compound	symmetry	case	method	result
tetragonal PbTiO<sub>3</sub>	No. 99	niobium atom occupying a lead lattice site	r²SCAN	minimum Nb–O interatomic distance in charge state +3 2.06 Å; displacement of Nb from the lattice site in charge state +3 0.32 Å; minimum Nb–O interatomic distance in charge state +2 2.14 Å; displacement of Nb from the lattice site in charge state +2 0.29 Å
rhombohedral LaAlO<sub>3</sub>	No. 167	niobium atom occupying a lanthanum lattice site	HSE	minimum Nb–O interatomic distance in charge state +2 1.99 Å; displacement of Nb from the lattice site in charge state +2 0.57 Å; minimum Nb–O interatomic distance in charge state +1 2.07 Å; displacement of Nb from the lattice site in charge state +1 0.81 Å; minimum Nb–O interatomic distance in charge state 0 2.10 Å; displacement of Nb from the lattice site in charge state 0 0.78 Å